DFT results

Task: estimate the r²SCAN result for La2Rh3Sn5 in Ibam.
Answer: formation enthalpy -0.79 eV per atom

Task: estimate the GGA-PBE result for BaGeP2 in I-42d (spin polarisation off).
Answer: formation enthalpy -0.60 eV per atom

Q: What does optB86b-vdW give for Ba2Cl2O5Si2 in R32?
A: The formation enthalpy is -2.95 eV per atom.

Task: estimate the r²SCAN result for CdK2Sn4 in I-42m.
Answer: formation enthalpy -0.10 eV per atom

Q: What does GGA-PBE give for AlCoTi2 in Fm-3m?
A: The formation enthalpy is -0.31 eV per atom.

Q: What does r²SCAN+rVV10 give for Cu2MoSe4 in P-42m?
A: The formation enthalpy is -0.39 eV per atom.

Q: What does r²SCAN give for Al2N2O2Si in Cmc21?
A: The formation enthalpy is -2.21 eV per atom.

Task: estimate the GGA-PBE result for monoclinic Cu2GeS3.
Answer: formation enthalpy -0.33 eV per atom
Experimentally, it has a formation enthalpy of -213.7 kJ/mol (298 K, EMF).

Task: estimate the r²SCAN result for LaO4SrTi in P4/nmm.
Answer: formation enthalpy -3.37 eV per atom

Q: What does r²SCAN give for FeMoO7V in R3?
A: The formation enthalpy is -2.12 eV per atom.

Task: estimate the r²SCAN result for AuHfSe3Tl in Cmcm.
Answer: formation enthalpy -0.86 eV per atom

Q: What does r²SCAN give for TiOsP in Ima2?
A: The formation enthalpy is -0.91 eV per atom.